Simulation summary

formula & symmetry & case & method & remark & result \\
\hline
AgNbZr₂ & P4/mmm & (110) surface plane, 4.8 Å film & DFT-LDA & - & electronic DOS in a window of about ±0.2 eV centered on the Fermi energy 1.221 states/eV per atom \\
AlBaGa₃ & I4mm & (100) surface plane, 11.4 Å film & DFT (PBEsol) & doubtful & electronic DOS in a window of about ±0.2 eV centered on the Fermi energy 0.477 states/eV per atom \\
Al₄Mo & I4/m & (001) surface plane, 10.5 Å film & TM & - & electronic DOS in a window of about ±0.2 eV centered on the Fermi energy 0.489 states/eV per atom \\
Ge₂Pd₇Sn & I4/mmm & (100) surface plane, 4.0 Å film & HSE06 hybrid DFT & doubtful & electronic DOS in a window of about ±0.2 eV centered on the Fermi energy 0.286 states/eV per atom \\
TiTaWAl & F-43m & - & r2SCAN meta-GGA & doubtful & electronic DOS in a window of about ±0.2 eV centered on the Fermi energy 0.307 states/eV per atom \\
Ni₅Pt & P4/mmm & (110) surface plane, 7.3 Å film & r2SCAN meta-GGA & - & electronic DOS in a window of about ±0.2 eV centered on the Fermi energy 1.206 states/eV per atom; spin polarization near the Fermi level -71.97 %; largest on-site spin moment 0.946 Bohr magnetons \\
IrSn₄ & P4/nbm & (100) surface plane, 12.7 Å film & r2SCAN meta-GGA & doubtful & electronic DOS in a window of about ±0.2 eV centered on the Fermi energy 0.480 states/eV per atom \\
Al₃PdSc₃Si₂ & P6̄2m & (101̄0) surface plane, 5.7 Å film & r2SCAN meta-GGA & - & electronic DOS in a window of about ±0.2 eV centered on the Fermi energy 0.361 states/eV per atom \\
cubic H₂Ti & - & (111) surface plane, 10.1 Å film & r2SCAN meta-GGA & doubtful: the average over energy may be far from the value at the Fermi level itself, and can even change the other way & electronic DOS in a window of about ±0.2 eV centered on the Fermi energy 0.630 states/eV per atom \\
Ag₆BaSr₂ & P6/mmm & (101̄0) surface plane, 21.4 Å film & DFT-LDA & - & electronic DOS in a window of about ±0.2 eV centered on the Fermi energy 0.364 states/eV per atom \\
IrSiY & Pnma & (010) surface plane, 4.2 Å film & HSE06 hybrid DFT & - & electronic DOS in a window of about ±0.2 eV centered on the Fermi energy 0.488 states/eV per atom \\
MgRh₅Zr₄ & P4/mmm & - & DFT (PBEsol) & - & electronic DOS in a window of about ±0.2 eV centered on the Fermi energy 0.829 states/eV per atom \\